Computed values

Q: What does r2SCAN ΔSCF on r2SCAN+rVV10 geometries give for a C atom (bonded to 2 H, N and C; one of 4 alike) of gaseous tetrakis(ethylmethylamido)titanium (Ti(NEtMe)4) (one molecule in free space)?
A: The C 1s binding energy (referenced to the vacuum level, calibrated to one measured line) is 290.76 eV, the XPS chemical shift of C 1s vs. C bonded to 4 H in CH$_{4}$(g) is -0.08 eV, the initial-state part of BE(C 1s) − BE(1s of C bonded to 4 H in CH$_{4}$ gas) is 1.09 eV and the final-state contribution to the C 1s core-level shift relative to C bonded to 4 H in gas-phase CH$_{4}$ is -1.17 eV.

Task: estimate the HISS result for Cl on O's site in amorphous In-Ga-Zn oxide (In:Ga:Zn = 2:2:1) (at an O site originally bonded to Ga at 1.86 Å, In at 2.09 Å, In at 2.23 Å, Fermi level at the conduction band minimum, against ½Cl2 and ½O2) (remark: a learned potential made the glass; not checked against measurements; one site in one model; the ion has left its site, so it's more like an interstitial near a neutral vacancy).
Answer: formation energy in charge state -1 2.00 eV